{"formula": "LiTaIrAl", "sg": "F4̄3m", "case": "(001) biaxial strain, ε = +4.5%", "xc": "r2SCAN meta-GGA", "mass density [g/cm^3]": 11.21, "mean distance to the closest neighbouring atom [Å]": 2.700, "shortest Al–neighbor distance in the first coordination shell [Å]": 2.700, "largest Al–ligand distance in the first coordination shell [Å]": 2.700, "strain perpendicular to the (001) plane [%]": -4.004}
{"formula": "CdPbSSe", "sg": "P3m1", "xc": "r2SCAN meta-GGA", "mass density [g/cm^3]": 5.682, "mean distance to the closest neighbouring atom [Å]": 2.699, "lattice constant a [Å]": 4.283, "c-axis length [Å]": 23.77, "⟨d⟩ from the Pb site to its 4 NNs [Å]": 2.920}
{"formula": "ZnZr₃Ti₂", "sg": "P4/mmm", "xc": "r2SCAN meta-GGA", "mass density [g/cm^3]": 6.073, "mean distance to the closest neighbouring atom [Å]": 2.979, "lattice constant a [Å]": 3.124, "c-axis length [Å]": 12.18, "⟨d⟩ from the Zn site to its 12 NNs [Å]": 2.993}
{"formula": "Na₂MgGeTe₄", "sg": "I4̄2m", "xc": "r2SCAN meta-GGA", "mass density [g/cm^3]": 4.505, "mean distance to the closest neighbouring atom [Å]": 2.842, "lattice constant a [Å]": 8.253, "c-axis length [Å]": 7.071, "⟨d⟩ from the Na site to its 10 NNs [Å]": 3.524}